bare amorphous InGaZnO4, F atom (in a molecule with no bond to the surface; bonded to Cl; 2.0 Å above the adsorbate-free surface's top heavy atom) of intact adsorbed ClF3, coverage 0.86 per nm²; r2SCAN on r2SCAN+rVV10 geometries (remark: one small patch, and a learned potential made the glass; partly dissociated, with a bond stretched by over 18%; at best metastable, as a reacted form is lower; less sure, as electrons probably drifted into a level that the hole pulls down; a charge-transfer final state, so the main line may lie higher); Bader charge on core-ionised F, counting the hole's positive charge: 0.11 e; Bader electrons gained by the adsorbate upon core-hole creation (overestimates the charge transfer): 0.51
gas-phase reaction Ge(NEt2)2 → Ge(NEt2) + NEt2; r2SCAN-D4//PBE0-D3(BJ) (remark: not checked against measurements); bond dissociation enthalpy at 298 K: 254.8 kJ/mol
1H-WSe2 monolayer, free-standing, with one top-side Se point vacancy and one Ru atom, adatom arriving from the upper side, at its relaxed position, 80-atom periodic layer; r2SCAN+rVV10; absolute HOMO level on the vacuum scale, atom side: -4.77 eV; LUMO energy relative to the vacuum level on the atom's side: -3.85 eV
gaseous TiS⁻, doublet, anion of: titanium monosulfide; ωB97M-V//ωB97X-D3(BJ) (remark: spin-contaminated); electronic spin-state splitting E_quartet − E_doublet: 0.44 eV
reaction Ru(cyclo[C(C(CH3)2)CHCHC(CH3)CHCH])(tmm)* → Ru(tmm)* + cyclo[C(C(CH3)2)CHCHC(CH3)CHCH]* on Ru(0001), tmm: trimethylenemethane; RPBE//rev-vdW-DF2 (remark: this method puts whole depositions too far uphill); reaction energy with each species adsorbed separately: -0.25 eV
surface dissociation step CO2* + * → CO* + O* on Co/Si-terminated CoSi2(110); RPBE//rev-vdW-DF2; E_TS relative to the gas-phase reactant: 0.38 eV
a Si dangling bond (backed by two O and one Ge) with added OH near the interface of SiO2 on Ge(001), 1.1 Å into the amorphous SiO2 from interface 2; HISS (remark: one site in one model; a nearby site is lower; a lower state of another sort isn't counted; the site was built around H, so may be tight; a lower structure may be missing; not checked against measurements); BE relative to a free OH radical (positive = bound), charge state 0 initial and final: 5.65 eV
clean RuAl(110), Br atom (bonded to Si, and to Ru of the surface; one of 2 alike) of intact adsorbed SiBr4, θ = 1.00 nm⁻²; r2SCAN ΔSCF on r2SCAN+rVV10 geometries (remark: its lab check passed, but had no case like this; at best metastable, as a reacted form is lower); Br 3d5/2 BE (vs. E_F, one-point calibration to experiment): 70.48 eV